According to r2SCAN+rVV10, LaSCl (P4/nmm) has a hole effective mass in the ab plane of 0.72 m_0 and a m_h* along c of 5.5 m_0.
According to r2SCAN+rVV10, K2LiAsBr6 (R-3) has a hole effective mass in the ab plane of 2.2 m_0 and a m_h* along c of 1.6 m_0.
At the r2SCAN level, the niobium nickel selenide Nb2Ni3Se8 (Pbam) shows a hole eff. mass (a direction) of 1.3 m_0, a m_h* along c of 1.5 m_0 and a hole effective mass along the b axis of 2.5 m_0.
At the r2SCAN+U level, the nickel platinum hafnium oxide NiPtHfO6 (P4_2nm) shows a hole effective mass in the ab plane of 4.4 m_0 and a m_h* along c of 1.2 m_0.
At the r2SCAN+rVV10 level, C8H6Br2O (P2_12_12_1) shows a hole eff. mass (a direction) of 6.8 m_0.
At the r2SCAN+U level, ferrous titanate (Cc) shows a m* of holes at 19° from the normal to (100) of 14 m_0, a hole effective mass along the b axis of 32 m_0 and an effective hole mass along a direction tilted 19° from the c axis of 37 m_0.
According to r2SCAN+rVV10, CdAl4Sb4S (R3m) has a hole effective mass in the ab plane of 0.39 m_0 and a m_h* along c of 7.7 m_0.
At the r2SCAN+rVV10 level, TaOBr2Cl (C2/m) shows a hole effective mass along the b axis of 0.75 m_0, a m* of holes at 4° from the normal to (100) of 21 m_0 and an effective hole mass along a direction tilted 4° from the c axis of 31 m_0.
According to r2SCAN+rVV10, the lanthanum indium selenide La3InSe6 (Cmc2_1) has a hole eff. mass (a direction) of 0.39 m_0, a m_h* along c of 2.0 m_0 and a hole effective mass along the b axis of 34 m_0.
According to r2SCAN+U, epidote (Ca2FeAl2Si3O12(OH)) has a hole mass 3° off [101] of 8.0 m_0 and a hole mass 11° off [10−1] of 36 m_0.
At the r2SCAN+U level, Li3V2O2(PO4)2 (P-1) shows a m_h* along c of 0.60 m_0 and a m* of holes at 15° from the normal to (100) of 16 m_0.
At the r2SCAN+rVV10 level, the cesium potassium mercury bromide CsK2HgBr5 (Immm) shows a hole eff. mass (a direction) of 0.44 m_0 and a hole effective mass along the b axis of 1.9 m_0.